Simulation summary

tetragonal CuAl<sub>2</sub> in I4/mcm, B hopping between interstitial positions, ∥ [001], fastest axis
functional: r2SCAN + harmonic transition-state theory
remark: not checked against measurements
log10 diffusivity (m²/s, T = 100 °C): -10.9
log10 diffusivity (m²/s, T = 400 °C): -9.1
log10 diffusivity (m²/s, T = 800 °C): -8.2
Arrhenius activation energy E<sub>a</sub> of diffusion at 400 °C: 0.30 eV
log₁₀[D₀/(m² s⁻¹)] at 400 °C: -6.8